Formula & System & Functional & Remark & Result \\
\hline
reaction AlH2(CH3CH(CH3)O)* → AlH(CH3CH(CH3)O)* + H* on Al-terminated γ-TiAl(110) & - & harmonic transition-state theory on rev-vdW-DF2 & this method missed its lab check on barriers; the saddle has no imaginary mode on a rigid slab & 200 °C forward rate constant, log10(k/s⁻¹) 12.7; 300 °C forward rate constant, log10(k/s⁻¹) 12.7; 400 °C forward rate constant, log10(k/s⁻¹) 12.7; log10 k$_{b}$ (s⁻¹ per site, unit coverages) at 300 °C 8.3; log10 of the reactive sticking probability at 300 °C 0.0 \\
SiBr$_{3}$I* → SiBr$_{3}$* + I* on the Si-terminated TaSi$_{2}$(10$\bar{1}$2) surface & - & r2SCAN+rVV10//rev-vdW-DF2 & the same calculation in rev-vdW-DF2 missed its lab check & activation barrier relative to the adsorbed reactant 0.25 eV; transition-state level on the energy profile, with the gas-phase reactant as zero -0.30 eV \\
indium gallium oxide (amorphous, 2 In per 1 Ga) & Ga atom (bonded to 4 O at 1.81 to 1.88 Å) (the higher in coupling of 2 such), defect-free, quenched sample 2 & HSE06 on r2SCAN geometries & such values missed their lab check; a learned potential made the glass & nuclear quadrupole coupling constant C_Q of ⁷¹Ga 31.4 MHz \\
amorphous ZrO2 & one He atom, at one cell's lowest site, centred 2.34 Å from the nearest atom of the undisturbed glass, closest contact He to O 2.43 Å, at rest & r2SCAN+rVV10 & a learned potential made the glass & highest harmonic frequency of the guest (host atoms fixed) 340 1/cm; guest harm. vib. freq. (2nd highest, glass fixed) 300 1/cm; 3rd highest guest harmonic frequency in the frozen-host approximation 250 1/cm \\